Formula & Space group & Method & Remark & net spin moment [Bohr magnetons per atom] & observed \\
\hline
C15 ZrZn$_{2}$ & #227 & r2SCAN meta-GGA & - & 0.37 & saturation moment per atom = 0.04 μB (0 K, sample A) \\
Sr$_{7}$Zr(BO$_{3}$)$_{6}$ & #148 & r2SCAN meta-GGA & - & 0.00 & - \\
Ag$_{2}$HgSiSe$_{4}$ & #121 & HSE06 hybrid DFT & - & 0.00 & - \\
Pd$_{3}$Au$_{2}$Bi & #164 & r2SCAN meta-GGA & - & 0.00 & - \\
TaMo$_{2}$O$_{6}$ & #136 & r2SCAN meta-GGA & - & 0.00 & - \\
MgP$_{2}$ & #33 & r2SCAN meta-GGA & - & 0.00 & - \\
Ca$_{2}$Pd$_{2}$Ge & #43 & r2SCAN meta-GGA & - & 0.00 & - \\
MgCu4Sn-type GdMgNi$_{4}$ & - & r2SCAN meta-GGA & - & 1.06 & - \\
Mn2Co2Al7 & C2/m & r2SCAN meta-GGA & - & 0.00 & - \\
TiReSi & #189 & r2SCAN meta-GGA & - & 0.00 & - \\
Au$_{3}$PSe$_{4}$ & #164 & r2SCAN meta-GGA & - & 0.00 & - \\
Ag2CuSbS4 & I-42m & r2SCAN meta-GGA & - & 0.00 & - \\
ZnAl2O4 spinel & Fd-3m & r2SCAN meta-GGA & - & 0.00 & - \\
PbSnO$_{4}$ & #82 & r2SCAN meta-GGA & - & 0.00 & - \\
Hf$_{2}$Zr$_{3}$In$_{3}$ & #193 & r2SCAN meta-GGA & the magnetic order is undecided & 0.15 & - \\
chromium diselenide (CrSe$_{2}$) & #164 & r²SCAN+rVV10 & - & 0.77 & - \\
BaNdInO$_{4}$ & #14 & r²SCAN+rVV10 & 4f moments left out & 0.00 & - \\
Ca$_{3}$Pd$_{4}$Si$_{4}$ & #71 & r2SCAN meta-GGA & - & 0.00 & - \\
Li4CdO3 & R-3m & r2SCAN meta-GGA & - & 0.00 & - \\
SrZrNi$_{2}$As$_{2}$ & #194 & r²SCAN+rVV10 & - & 0.00 & - \\
Sr2CaMoO6 & P21/c & r2SCAN meta-GGA & - & 0.00 & - \\
LuBi$_{3}$O$_{6}$ & #148 & r2SCAN meta-GGA & - & 0.00 & - \\
Cu3Au-type MnPt$_{3}$ & - & r2SCAN meta-GGA & - & 1.14 & saturation moment per atom = 1.01 μB (Cu3Au type, 0 K, ordered state) \\
Ba3SrTi4O12 & I4mm & r2SCAN meta-GGA & - & 0.00 & - \\